Calculated properties

1. Zn<sub>2</sub>La (space group P6/mmm, hexagonal), +1.5% [1-100]/[0001] shear strain: WC N(E) within ~0.2 eV of E<sub>F</sub> 0.825 states/eV per atom, average electron speed at the Fermi level 4.029 10⁵ m/s
2. PtTaS<sub>4</sub> (space group P2/m, monoclinic), with the lattice vectors of TaPtSe<sub>4</sub>: PBE+D3(BJ) N(E) within ~0.2 eV of E<sub>F</sub> 0.544 states/eV per atom
3. ordered Hf<sub>0.6</sub>Zr<sub>0.4</sub>N (space group R-3m, rhombohedral): SCAN N(E) within ~0.2 eV of E<sub>F</sub> 0.316 states/eV per atom
4. fluorite-type cobalt disilicide, (001) biaxial strain, ε = -1.5%: DFT (PBEsol) N(E) within ~0.2 eV of E<sub>F</sub> 0.341 states/eV per atom, average electron speed at the Fermi level 7.432 10⁵ m/s, energy difference ΔE with respect to the unstrained lattice 4.042 meV per atom, mean in-plane stress (negative in compression) -3.374 GPa
5. CrCo<sub>2</sub>CuO<sub>4</sub> (space group C2/m, monoclinic): DFT (PBEsol) N(E) within ~0.2 eV of E<sub>F</sub> 0.244 states/eV per atom, spin polarisation of the electronic states near the Fermi level 15.38 %, highest spin moment of any atom 3.291 Bohr magnetons
6. hcp Pd (space group P63/mmc): rev-vdW-DF2 N(E) within ~0.2 eV of E<sub>F</sub> 2.379 states/eV per atom, average electron speed at the Fermi level 2.246 10⁵ m/s
7. CdCuPI (space group Pmm2, orthorhombic), external pressure of 1 GPa: r2SCAN meta-GGA N(E) within ~0.2 eV of E<sub>F</sub> 0.436 states/eV per atom, average electron speed at the Fermi level 4.392 10⁵ m/s
8. barium disilicide (BaSi<sub>2</sub>) (space group P6/mmm, hexagonal): r²SCAN+D3(BJ) N(E) within ~0.2 eV of E<sub>F</sub> 0.559 states/eV per atom, average electron speed at the Fermi level 5.890 10⁵ m/s
9. lanthanum aluminum germanide (LaAlGe) (space group I4<sub>1</sub>md, tetragonal): DFT (PBEsol) N(E) within ~0.2 eV of E<sub>F</sub> 0.184 states/eV per atom
10. niobium diselenide (NbSe<sub>2</sub>), 2D sheet, under an in-plane biaxial strain of +1.5%: DFT (PBE) N(E) within ~0.2 eV of E<sub>F</sub> 0.940 states/eV per atom, energy difference ΔE with respect to the unstrained lattice 5.160 meV per atom, average in-plane stress σ<sub>2D</sub> (+ tensile, − compressive) 1.699 N/m
11. Pb<sub>4</sub>IrPd<sub>3</sub>La<sub>2</sub> (space group P4mm, tetragonal): r2SCAN meta-GGA N(E) within ~0.2 eV of E<sub>F</sub> 0.629 states/eV per atom
12. CuMgSrSb<sub>2</sub> (space group P3m1, trigonal): DFT-LDA N(E) within ~0.2 eV of E<sub>F</sub> 0.446 states/eV per atom
13. CuHgAs (space group P4/nmm, tetragonal), external pressure of 1.5 GPa: r2SCAN meta-GGA N(E) within ~0.2 eV of E<sub>F</sub> 0.317 states/eV per atom
14. L10 AgAu, +3% [100] uniaxial strain: DFT (PBE) N(E) within ~0.2 eV of E<sub>F</sub> 0.295 states/eV per atom, average electron speed at the Fermi level 12.50 10⁵ m/s, energy difference ΔE with respect to the unstrained lattice 2.490 meV per atom, tension-positive uniaxial stress 1.555 GPa
15. Ba3Al2Si2 (space group Immm), +1% biaxial strain in the (001) plane: DFT-LDA N(E) within ~0.2 eV of E<sub>F</sub> 0.468 states/eV per atom
16. Sr2RuBiO6 (space group P4/mmm), on the lattice of Sr2RuNbO6: DFT (PBE) N(E) within ~0.2 eV of E<sub>F</sub> 0.303 states/eV per atom, highest spin moment of any atom 1.218 Bohr magnetons